Simulation summary

Within RPBE, AlIn<sub>3</sub>P<sub>4</sub> (No. 156) is found to have a heat of formation of -0.3 eV per atom.
Within PBEsol, BaMnPd2 (P4/mmm) is found to have a heat of formation of -0.1 eV per atom.
In<sub>2</sub>Li<sub>2</sub>RbCs<sub>3</sub>I<sub>12</sub> (No. 160) was studied in PBEsol, where its heat of formation equals -1.2 eV per atom.
Within PBEsol, AuTh (No. 63) is found to have a heat of formation of -0.6 eV per atom.
Within r2SCAN+D3(BJ), GaBiSe<sub>2</sub>Te (No. 160) is found to have a heat of formation of -0.4 eV per atom.
Within PBEsol, AlGaInSb<sub>3</sub> (No. 44) is found to have a heat of formation of -0.1 eV per atom.
Within PBE, TaS (No. 62) is found to have a heat of formation of -0.7 eV per atom.
TiZrPb<sub>2</sub>O<sub>6</sub> (No. 25) was studied in r²SCAN, where its heat of formation equals -2.6 eV per atom.
In the lab, CdO (NaCl structure, Fm-3m) shows a formation enthalpy of -61 kcal/mol. Within WC, zinc-blende CdO is found to have a heat of formation of -1.1 eV per atom.
Cu<sub>2</sub>NiCo (No. 99) was studied in vdW-DF-C09 (remark: doubtful: it includes the strain energy of another functional's geometry), where its heat of formation equals 0.1 eV per atom.
ZrNbC<sub>2</sub> (No. 156) was studied in MACE-MPA-0 (machine-learned potential), where its heat of formation equals -0.3 eV per atom.
Within PBE, PbMgSSe (P4/mmm) is found to have a heat of formation of -0.8 eV per atom.
HfVTi2O8 (P422) was studied in PBE, where its heat of formation equals -2.8 eV per atom.
Within PBEsol, CdSnSeTe (No. 123) is found to have a heat of formation of -0.3 eV per atom.
Within rev-vdW-DF2, WSbI (P-6m2) is found to have a heat of formation of 0.5 eV per atom.
Within PBE, ZrHf<sub>2</sub>Ge<sub>3</sub>N<sub>8</sub> (No. 1) (remark: doubtful: it includes the strain energy of another functional's geometry) is found to have a heat of formation of -0.7 eV per atom.